* infinite-layer CaCuO2, neutral F interstitial defect, supercell size: 32 atoms, reference: pure elements: SevenNet-0 (machine-learned potential) E_f -1.49 eV
* InGa7As3Sb5 (Pm), neutral As vacancy (site 2 of 3), 32-atom cell, from the pure elements: mBEEF (remark: doubtful: it includes the strain energy of another functional's geometry) E_f 2.75 eV
* MoRh2Al (P4/mmm), neutral O interstitial, 32-atom cell, from the pure elements: TM (remark: doubtful: it includes the strain energy of another functional's geometry) E_f 0.78 eV
* Ti4MoNi (P4/mmm), neutral Mo-on-Ti antisite (next to 4 Mo, 1 Ni and 9 Ti), supercell size: 24 atoms, reference: pure elements: N12 (remark: doubtful: it includes the strain energy of another functional's geometry) E_f -0.30 eV
* TaSi7C8 (Cm), neutral Ta-on-Si antisite (site 7 of 7), 32-atom cell, from the pure elements: WC (remark: doubtful: it includes the strain energy of another functional's geometry) E_f 2.78 eV
* MgTa2S4 (Imm2), neutral S-on-Mg antisite, 35-atom cell, from the pure elements: DFT (r2SCAN) E_f 2.11 eV
* FrTl2In (P2_1/m), neutral vacant In site, supercell size: 32 atoms, reference: pure elements: DFT (r2SCAN) (remark: doubtful: it includes the strain energy of another functional's geometry) E_f 0.42 eV
* ScPd9Ag2 (P4/mmm), neutral Ag-on-Pd antisite (site 1 of 4), supercell size: 24 atoms, reference: pure elements: DFT (r2SCAN) E_f 0.54 eV
* Ca2Zn7Ga (P-4m2), neutral vacant Ca site, supercell size: 30 atoms, reference: pure elements: hybrid DFT (HSE06) (remark: doubtful: it includes the strain energy of another functional's geometry) E_f 2.99 eV
* AgBiOSe (P4/nmm), neutral Se vacancy, 32-atom cell, from the pure elements: DFT (r2SCAN) E_f 1.82 eV
* Ba2OsHO6 (Cm), neutral O vacancy (site 1 of 5), 30-atom cell, from the pure elements: MACE-MPA-0 (machine-learned potential) (remark: not the ground state) E_f 3.39 eV
* MnRh3Zn4 (P4/mmm), neutral Rh vacancy (8-fold site), 32-atom cell, from the pure elements: MACE-MPA-0 (machine-learned potential) E_f 0.82 eV
* Ca4Cu (P-1), neutral Ca vacancy (10-fold site), 30-atom cell, Cu-rich: vdW-DF3-opt2 (remark: doubtful: it includes the strain energy of another functional's geometry) E_f 0.80 eV
* Ti6IrGe2 (P-62m), neutral vacant Ti site (14-fold site), supercell size: 27 atoms, reference: pure elements: hybrid DFT (HSE06) (remark: doubtful: it includes the strain energy of another functional's geometry) E_f 2.67 eV
* YAlSn2 (P4/mmm), neutral Y-on-Al antisite, 32-atom cell, from the pure elements: hybrid DFT (HSE06) (remark: doubtful: it includes the strain energy of another functional's geometry) E_f -1.06 eV
* Zr3IrCoNiAl3 (P3), neutral Ir-on-Zr antisite, supercell size: 27 atoms, reference: pure elements: hybrid DFT (HSE06) (remark: doubtful: it includes the strain energy of another functional's geometry) E_f 1.58 eV
* Sr3Mn2FeO9 (P3m1), neutral Mn-on-Sr antisite (site 3 of 3), supercell size: 45 atoms, reference: pure elements: DFT (r2SCAN) E_f 4.05 eV
* Pb5SnS3Se3 (Pm), neutral Sn-on-Pb antisite (site 2 of 5), 24-atom cell, from the pure elements: hybrid DFT (HSE06) (remark: doubtful: it includes the strain energy of another functional's geometry) E_f 0.41 eV
* LaYMn4Si4 (P4/mmm), neutral Si-on-Mn antisite, supercell size: 30 atoms, reference: pure elements: DFT (r2SCAN) E_f 0.58 eV
* Sc6SbAs3S2 (P-1), neutral As-on-Sc antisite (next to 3 As and 3 S), supercell size: 36 atoms, reference: pure elements: PET-MAD-S 1.6 (machine-learned potential) E_f 4.19 eV
* Sr2SnGe2 (P4/mbm), neutral Sn vacancy, 30-atom cell, from the pure elements: DFT (r2SCAN) (remark: doubtful: the cell's symmetry or starting geometry may have kept it from a lower structure) E_f 1.29 eV
* Sc4Al3N7 (C2/m), neutral vacant Al site (site 2 of 2), supercell size: 42 atoms, reference: pure elements: DFT (LDA) (remark: doubtful: it includes the strain energy of another functional's geometry) E_f 8.24 eV
* BaCaCuBiO5 (P4mm), neutral Ca-on-Ba antisite, supercell size: 36 atoms, reference: pure elements: r²SCAN+rVV10 E_f 0.36 eV
* Y2Rh3Si (R-3m), neutral B interstitial, 24-atom cell, from the pure elements: DFT (PBEsol) E_f 1.37 eV
* NpAsSe (P4/nmm), neutral vacant Np site, supercell size: 24 atoms, reference: pure elements: SOGGA (remark: doubtful: it includes the strain energy of another functional's geometry) E_f 2.48 eV
* Rb2VF4 (I4/mmm), neutral vacant F site (next to 1 V), supercell size: 28 atoms, reference: pure elements: hybrid DFT (HSE06) (remark: doubtful: it includes the strain energy of another functional's geometry) E_f 6.28 eV
* FeCo4Al3 (P4/mmm), neutral vacant Fe site, supercell size: 32 atoms, reference: pure elements: rev-vdW-DF2 (remark: doubtful: it includes the strain energy of another functional's geometry) E_f 1.94 eV
* Zn2BiSbO6 (R-3), neutral Zn-on-Sb antisite, supercell size: 40 atoms, reference: pure elements: N12 E_f 4.37 eV
* CaCu6Al6 (C2/m), neutral Al-on-Cu antisite (site 1 of 2), supercell size: 26 atoms, reference: pure elements: DFT (r2SCAN) E_f -0.01 eV
* Sc3C (R-3m), neutral vacant Sc site (3-fold site), 36-atom supercell, Sc-rich conditions: hybrid DFT (HSE06) (remark: doubtful: it includes the strain energy of another functional's geometry) E_f 3.89 eV
* SrBi2O6 (P6_3/mcm), neutral vacant O site, supercell size: 36 atoms, reference: pure elements: optB86b-vdW (remark: doubtful: it includes the strain energy of another functional's geometry) E_f 1.77 eV
* YSc3Al2N6 (C2/m), neutral N vacancy (next to 2 Al and 4 Sc), 36-atom cell, from the pure elements: DFT (PBEsol) E_f 3.37 eV